compound & symmetry & case & functional & remark & E − E(P63mc ordering) [meV per atom] \\
\hline
C$_2$SiZr & #156 & P3m1 ordering, 38% unlike pairs & PBE & - & -40.62 \\
C$_2$SiTa & #156 & P3m1 ordering, 25% unlike pairs & PBE & doubtful: it includes the strain energy of another functional's geometry & -83.53 \\